Formula & Method & Remark & Result \\
\hline
*SiClOCH(CH$_{2}$N(CH$_{3}$)$_{2}$)(CH$_{3}$) → *SiOCH(CH$_{2}$N(CH$_{3}$)$_{2}$)(CH$_{3}$) + *Cl on δ-Ni$_{2}$Si(100) (Ni-term., b < a < c) & rev-vdW-DF2 & the barrier may be far too high, as the path may not begin at the reactant's lowest pose & Si-Cl bond length in the transition state (breaking bond) 2.84 angstrom; absolute value of the transition-state imaginary frequency, frozen slab 70 cm-1; total net Bader charge of the adsorbed species in the TS geometry 0.02 e; zero-point energy correction to the forward activation energy -0.02 eV \\
Cl atom transfer from adsorbed SiCl$_{3}$I to the Si-terminated NiSi$_{2}$(111) surface, leaving SiCl$_{2}$I* & rev-vdW-DF2 & - & Si-Cl bond length in the transition state (breaking bond) 2.65 angstrom; absolute value of the transition-state imaginary frequency, frozen slab 126 cm-1; total net Bader charge of the adsorbed species in the TS geometry -0.65 e; zero-point energy correction to the forward activation energy -0.05 eV \\
bond scission in adsorbed SiCl$_{2}$N(CH$_{3}$)$_{2}$ yielding SiClN(CH$_{3}$)$_{2}$* + Cl* on the Si/Ti-terminated (131) plane of the C54 polymorph of TiSi$_{2}$ (Miller indices for a < b < c) & rev-vdW-DF2 & a reactant or product has no intact minimum & Si-Cl bond length in the transition state (breaking bond) 2.70 angstrom; absolute value of the transition-state imaginary frequency, frozen slab 97 cm-1; total net Bader charge of the adsorbed species in the TS geometry -0.78 e; zero-point energy correction to the forward activation energy -0.01 eV \\
the reaction SiClF3* → SiF3* + Cl* on Mo/Si-terminated tetragonal MoSi2(110) & rev-vdW-DF2 & - & Si-Cl bond length in the transition state (breaking bond) 2.15 angstrom; absolute value of the transition-state imaginary frequency, frozen slab 107 cm-1; total net Bader charge of the adsorbed species in the TS geometry -0.29 e; zero-point energy correction to the forward activation energy -0.03 eV \\
elementary step SiClN(C(CH$_{3}$)(NCH$_{3}$))(CH$_{3}$)* → SiN(C(CH$_{3}$)(NCH$_{3}$))(CH$_{3}$)* + Cl* on CsCl-structured RuSi(110) with mixed Ru/Si termination & rev-vdW-DF2 & the surface itself rearranges & Si-Cl bond length in the transition state (breaking bond) 2.90 angstrom; absolute value of the transition-state imaginary frequency, frozen slab 123 cm-1; total net Bader charge of the adsorbed species in the TS geometry -0.19 e; zero-point energy correction to the forward activation energy -0.02 eV \\
Langmuir–Hinshelwood step SiCl* + H* → HCl* + Si* on Si-terminated NbSi$_{2}$(10-12) & rev-vdW-DF2 & - & Si-Cl bond length in the transition state (breaking bond) 2.76 angstrom; Cl-H separation at the saddle point for the nascent bond 1.40 angstrom; absolute value of the transition-state imaginary frequency, frozen slab 80 cm-1; total net Bader charge of the adsorbed species in the TS geometry -0.25 e; zero-point energy correction to the forward activation energy -0.05 eV \\
elementary step cyclo[CH(SiCl$_{3}$)CHCHCHCH]* → cyclo[CH(SiCl$_{2}$)CHCHCHCH]* + Cl* over Si-terminated PtSi(011) (lattice parameters b < a < c) & rev-vdW-DF2 & - & Si-Cl bond length in the transition state (breaking bond) 2.87 angstrom; absolute value of the transition-state imaginary frequency, frozen slab 69 cm-1; total net Bader charge of the adsorbed species in the TS geometry -1.58 e; zero-point energy correction to the forward activation energy -0.05 eV \\